Relaxed structures from a DFT study of these cases:
- the step along [1-210] (that of faces tilted towards (10-10)) on the (10-11) surface of Co (P63/mmc); unreconstructed, terrace ending in a close pair of planes, one layer high, from the vicinal (30-32) surface with terraces 12.5 Å wide
- the (30-32) surface of Co (P63/mmc); unreconstructed, terrace ending in a close pair of planes, vicinal to (10-11)

They can include metastable forms, forms that only their symmetry keeps from distorting, and reference structures, such as a clean host or a free molecule. Many lattices were held, and may come from another functional.

A slab (54 Co atoms, net moment 87.1 μB), relaxed in PBEsol:
54
Lattice="2.4539 0 0 0 12.6194 0 0 0 30" pbc="T T F"
Co 1.227 10.51 6.112
Co 1.227 0.153 6.699
Co 0 2.275 6.709
Co 0 4.604 7.333
Co 1.227 6.708 7.354
Co 1.227 9.039 7.902
Co 0 11.178 8.02
Co 0 0.908 8.655
Co 1.227 3.005 8.66
Co 1.227 5.354 9.302
Co 0 7.44 9.311
Co 0 9.769 9.959
Co 1.227 11.886 10.016
Co 1.227 1.618 10.666
Co 0 3.713 10.663
Co 0 6.056 11.322
Co 1.227 8.155 11.323
Co 1.227 10.489 11.981
Co 0 12.601 12.005
Co 0 2.324 12.665
Co 1.227 4.428 12.662
Co 1.227 6.767 13.329
Co 0 8.867 13.331
Co 1.227 0.701 14.006
Co 0 11.21 13.99
Co 1.227 3.036 14.67
Co 0 5.14 14.665
Co 0 7.48 15.335
Co 1.227 9.584 15.33
Co 0 1.41 16.01
Co 1.227 11.919 15.994
Co 0 3.752 16.669
Co 1.227 5.852 16.671
Co 1.227 8.192 17.338
Co 0 10.296 17.335
Co 0 0.018 17.995
Co 1.227 2.131 18.019
Co 1.227 4.464 18.677
Co 0 6.564 18.678
Co 0 8.907 19.337
Co 1.227 11.001 19.334
Co 1.227 0.734 19.984
Co 0 2.85 20.041
Co 0 5.179 20.689
Co 1.227 7.265 20.698
Co 1.227 9.615 21.34
Co 0 11.711 21.345
Co 0 1.441 21.98
Co 1.227 3.58 22.098
Co 1.227 5.911 22.646
Co 0 8.016 22.667
Co 0 10.345 23.291
Co 1.227 12.466 23.301
Co 1.227 2.109 23.888

A slab (38 Co atoms, net moment 62 μB), relaxed in PBEsol:
38
Lattice="2.4539 0 0 0 12.6194 0 0 0 24.7" pbc="T T F"
Co 1.227 3.052 6.131
Co 1.227 5.316 6.726
Co 0 7.437 6.737
Co 0 9.76 7.367
Co 1.227 11.866 7.386
Co 1.227 1.575 7.918
Co 0 3.713 8.038
Co 0 6.063 8.679
Co 1.227 8.16 8.692
Co 1.227 10.509 9.337
Co 0 12.597 9.336
Co 0 2.303 9.974
Co 1.227 4.417 10.032
Co 1.227 6.771 10.688
Co 0 8.872 10.698
Co 1.227 0.694 11.345
Co 0 11.214 11.349
Co 1.227 3.022 11.999
Co 0 5.135 12.023
Co 0 7.485 12.677
Co 1.227 9.597 12.701
Co 0 1.405 13.351
Co 1.227 11.926 13.355
Co 0 3.748 14.002
Co 1.227 5.849 14.012
Co 1.227 8.202 14.668
Co 0 10.316 14.726
Co 0 0.023 15.364
Co 1.227 2.111 15.363
Co 1.227 4.46 16.008
Co 0 6.556 16.021
Co 0 8.906 16.662
Co 1.227 11.044 16.782
Co 1.227 0.754 17.314
Co 0 2.859 17.333
Co 0 5.182 17.963
Co 1.227 7.304 17.974
Co 1.227 9.567 18.569

A slab (54 Co atoms, net moment 86.8 μB), relaxed in PBEsol:
54
Lattice="2.4539 0 0 0 12.6194 0 0 0 29.3" pbc="T T F"
Co 1.84 0.07 6.049
Co 0.613 10.609 6.076
Co 1.84 2.385 6.667
Co 0.613 4.49 6.697
Co 0.613 6.832 7.305
Co 1.84 8.929 7.285
Co 0.613 0.78 7.997
Co 1.84 11.303 7.986
Co 0.613 3.122 8.632
Co 1.84 5.219 8.645
Co 1.84 7.551 9.293
Co 0.613 9.646 9.296
Co 1.84 1.489 9.994
Co 0.613 12.008 9.997
Co 1.84 3.829 10.647
Co 0.613 5.93 10.645
Co 0.613 8.271 11.302
Co 1.84 10.372 11.307
Co 1.84 0.106 11.987
Co 0.613 2.205 11.99
Co 0.613 4.542 12.649
Co 1.84 6.646 12.644
Co 1.84 8.986 13.309
Co 0.613 11.091 13.307
Co 0.613 0.814 13.993
Co 1.84 2.916 13.994
Co 0.613 7.359 14.649
Co 1.84 5.261 14.651
Co 0.613 9.703 15.306
Co 1.84 11.806 15.307
Co 1.84 1.529 15.993
Co 0.613 3.633 15.991
Co 0.613 5.973 16.656
Co 1.84 8.078 16.651
Co 1.84 10.415 17.31
Co 0.613 12.514 17.313
Co 0.613 2.247 17.993
Co 1.84 4.349 17.998
Co 1.84 6.689 18.655
Co 0.613 8.79 18.653
Co 1.84 0.611 19.303
Co 0.613 11.13 19.306
Co 1.84 2.973 20.004
Co 0.613 5.069 20.007
Co 0.613 7.4 20.655
Co 1.84 9.497 20.668
Co 0.613 1.317 21.314
Co 1.84 11.839 21.303
Co 0.613 3.691 22.015
Co 1.84 5.787 21.995
Co 1.84 8.129 22.603
Co 0.613 10.235 22.633
Co 1.84 2.01 23.224
Co 0.613 12.549 23.251

A slab (38 Co atoms, net moment 61.7 μB), relaxed in PBEsol:
38
Lattice="2.4539 0 0 0 12.6194 0 0 0 24" pbc="T T F"
Co 0.613 3.138 6.09
Co 1.84 5.223 6.067
Co 1.84 7.542 6.683
Co 0.613 9.642 6.715
Co 1.84 1.455 7.296
Co 0.613 11.978 7.318
Co 1.84 3.831 8
Co 0.613 5.935 8.016
Co 0.613 8.284 8.651
Co 1.84 10.379 8.669
Co 1.84 0.087 9.309
Co 0.613 2.179 9.305
Co 0.613 4.542 10.009
Co 1.84 6.643 10.009
Co 1.84 8.993 10.671
Co 0.613 11.094 10.676
Co 0.613 0.809 11.319
Co 1.84 2.906 11.321
Co 1.84 5.255 11.998
Co 0.613 7.364 12.002
Co 0.613 9.713 12.679
Co 1.84 11.81 12.681
Co 1.84 1.526 13.324
Co 0.613 3.626 13.329
Co 0.613 5.977 13.991
Co 1.84 8.078 13.991
Co 1.84 10.44 14.695
Co 0.613 12.532 14.691
Co 0.613 2.24 15.331
Co 1.84 4.336 15.349
Co 1.84 6.684 15.984
Co 0.613 8.788 16
Co 1.84 0.642 16.682
Co 0.613 11.164 16.704
Co 1.84 2.977 17.285
Co 0.613 5.078 17.317
Co 0.613 7.397 17.933
Co 1.84 9.482 17.91
